Crystal & Space group & Case & Method & Remark & Result \\
\hline
beta-Si3N4 & P63/m & B on Si's site next to Ti on Si's site, charge -1, atom: N with 1 B at 1.56 Å, 1 Si at 1.70 Å and 1 Ti at 1.85 Å, 1.6 Å from the defect & r²SCAN & - & net Bader charge on N in the ground state -1.95 e; Bader charge difference Δq of N (defective minus pristine crystal) 0.36 e \\
clean (0001)-oriented α-Al$_2$O$_3$ surface & - & N atom (bonded to H and 2 C, and to Al of the surface) of intact adsorbed HNEt2, coverage 0.73 per nm² & r²SCAN on r²SCAN+rVV10 geometries & - & net Bader charge of the nitrogen atom in the ground state -1.27 e; Bader atomic charge q(N) in the core-hole final state, hole charge counted -1.24 e; ΔN$_{Bader}$ of the adsorbate (core-hole state minus ground state, overestimates charge transfer) 0.11 \\
h-boron nitride & P6$_3$/mmc & N$_{\mathrm{B}}$ center, at the measured lattice, charge +2 & r²SCAN & - & N Bader charge (one atom, 0.0 Å from the defect center) 0.08 e; avg. Bader charge (3 N sites, 1.3 Å from defect center) -1.10 e; avg. Bader charge (6 B sites, 2.5 Å from defect center) 2.22 e; avg. Bader charge (3 N sites, 2.9 Å from defect center) -2.19 e; avg. Bader charge (2 N sites, 3.3 Å from defect center) -2.22 e; B Bader charge (one atom, 3.6 Å from the defect center) 2.22 e \\
α-cristobalite SiO$_2$(101) surface with 4.9 F atoms per nm² & - & N atom (bonded to 2 C and Si) of intact adsorbed SiMe2(NMe2)2, coverage 0.61 per nm² & r²SCAN on r²SCAN+rVV10 geometries & - & net Bader charge of the nitrogen atom in the ground state -1.57 e; Bader atomic charge q(N) in the core-hole final state, hole charge counted -1.33 e; ΔN$_{Bader}$ of the adsorbate (core-hole state minus ground state, overestimates charge transfer) 0.06 \\
surface-fluorinated monoclinic HfO$_2$(001) bearing 7.6 bridging fluorine atoms per square nanometer & - & N atom (bonded to 2 C and Si) of intact adsorbed SiMe2(NMe2)2, coverage 0.95 per nm² & r²SCAN on r²SCAN+rVV10 geometries & one of several forms of this termination; the surface is metastable, as it has a lower form & net Bader charge of the nitrogen atom in the ground state -1.55 e; Bader atomic charge q(N) in the core-hole final state, hole charge counted -1.33 e; ΔN$_{Bader}$ of the adsorbate (core-hole state minus ground state, overestimates charge transfer) 0.10 \\
zinc-blende GaAs & F-43m & Be on Ga's site next to N on As's site, charge -1, atom: N with 1 Be at 1.77 Å and 3 Ga at 2.06 to 2.07 Å, part of the defect & r²SCAN & - & net Bader charge on N in the ground state -1.60 e \\
θ-TaN(0001), with a full layer of NH in the places of the next N & - & surface N atom (bonded to 3 Ta, and to Si of the adsorbate; 0.1 Å above the adsorbate-free surface's top heavy atom) beside the adsorbed product of the step N-H* + SiMe3(NMe2) → N-SiMe3* + HNMe2, coverage 1.12 per nm² & r²SCAN on r²SCAN+rVV10 geometries & an idealized termination; the program warned about the relaxation's electronic state; the product may have lower forms & net Bader charge of the nitrogen atom in the ground state -1.82 e; Bader atomic charge q(N) in the core-hole final state, hole charge counted -1.49 e \\
wurtzite gallium(III) nitride & - & (Be$_{\mathrm{Ga}}$–F$_{\mathrm{i}}$) defect complex, charge 0 & r²SCAN & - & N Bader charge (one atom, 1.9 Å from the defect center) -1.70 e; avg. Bader charge (2 N sites, 2.1 Å from defect center) -1.77 e; N Bader charge (one atom, 2.2 Å from the defect center) -0.82 e; Ga Bader charge (one atom, 2.9 Å from the defect center) 1.62 e; N Bader charge (one atom, 3.0 Å from the defect center) -1.59 e; avg. Bader charge (2 Ga sites, 3.1 Å from defect center) 1.64 e \\
bare Cu(111) & - & N atom (bonded to 2 C and Sn, and to Cu of the surface; one of 2 alike) of intact adsorbed Sn(NMe2)4, coverage 0.67 per nm² & r²SCAN on r²SCAN+rVV10 geometries & partly dissociated, with a bond stretched by over 18%; at best metastable, as a reacted form is lower & net Bader charge of the nitrogen atom in the ground state -1.17 e; Bader atomic charge q(N) in the core-hole final state, hole charge counted -1.18 e; ΔN$_{Bader}$ of the adsorbate (core-hole state minus ground state, overestimates charge transfer) 0.69 \\
pristine TiN (100) facet & - & surface N atom (bonded to 5 Ti, and to Si of the adsorbate; 0.3 Å above the adsorbate-free surface's top heavy atom) beside intact adsorbed Si(OEt)4, coverage 0.86 per nm² & r²SCAN on r²SCAN+rVV10 geometries & the hole is probably overscreened in this small cell & Bader atomic charge q(N) in the core-hole final state, hole charge counted -1.60 e \\
bare Rh(111) & - & N atom (in NH; bonded to H, and to 3 Rh of the surface) of the adsorbed product of the step NH2* → NH* + H* (earlier: NH2 is adsorbed alone), coverage 1.01 per nm² & r²SCAN on r²SCAN+rVV10 geometries & the product may have lower forms & net Bader charge of the nitrogen atom in the ground state -0.96 e; Bader atomic charge q(N) in the core-hole final state, hole charge counted -1.08 e; ΔN$_{Bader}$ of the adsorbate (core-hole state minus ground state, overestimates charge transfer) 0.94 \\
clean Mo(110) & - & N atom (bonded to H and 2 C, and to Mo of the surface) of intact adsorbed HNEt2, coverage 0.89 per nm² & r²SCAN on r²SCAN+rVV10 geometries & - & net Bader charge of the nitrogen atom in the ground state -1.18 e; Bader atomic charge q(N) in the core-hole final state, hole charge counted -1.24 e; ΔN$_{Bader}$ of the adsorbate (core-hole state minus ground state, overestimates charge transfer) 0.44 \\
hydroxylated anatase TiO2(001), with 4.7 terminal OH per nm² & - & N atom (in C2H8N, which has no bond to the surface; bonded to 2 H and 2 C; donating 2 H bonds to O) of reacted HNMe2 (turned into C2H8N (with H from the slab, with no bond to the surface)), coverage 0.78 per nm² & r²SCAN on r²SCAN+rVV10 geometries & the real surface's full reconstruction is left out; other products may be lower & net Bader charge of the nitrogen atom in the ground state -1.21 e; Bader atomic charge q(N) in the core-hole final state, hole charge counted -1.24 e; ΔN$_{Bader}$ of the adsorbate (core-hole state minus ground state, overestimates charge transfer) 0.17 \\
4H-carborundum & P6$_3$mc & (N$_{\mathrm{C}}$–N$_{\mathrm{C}}$) defect complex, 4H polytype, charge 0, on the C site with 4 Si at 1.89 Å and the C site with 4 Si at 1.88 to 1.90 Å, atom: N with 3 Si at 1.79 to 1.80 Å, part of the defect & r²SCAN & - & net Bader charge on N in the ground state -2.26 e \\
wurtzite AlN & P63mc & Y on Al's site next to interstitial N, charge +3 & r²SCAN & - & N Bader charge (one atom, 1.2 Å from the defect center) -0.92 e; N Bader charge (one atom, 1.4 Å from the defect center) -0.41 e; Al Bader charge (one atom, 2.4 Å from the defect center) 2.39 e; N Bader charge (one atom, 2.5 Å from the defect center) -1.39 e; N Bader charge (one atom, 2.6 Å from the defect center) -2.24 e; avg. Bader charge (2 Al sites, 2.7 Å from defect center) 2.40 e \\
Si(100)-(2×1), with one OH and one H on each dimer, and every OH on the same side of the row & - & N atom (in a molecule with no bond to the surface; bonded to 2 C; accepting an H bond from O) of intact adsorbed imidazole, coverage 0.85 per nm² & r²SCAN on r²SCAN+rVV10 geometries & the surface is metastable, as it has a lower form & net Bader charge of the nitrogen atom in the ground state -1.30 e; Bader atomic charge q(N) in the core-hole final state, hole charge counted -1.16 e; ΔN$_{Bader}$ of the adsorbate (core-hole state minus ground state, overestimates charge transfer) 0.12 \\